Ni1 Sc2 Si1 (space group Fm-3m)
functional: r2SCAN+rVV10
E_form: -0.58 eV atom⁻¹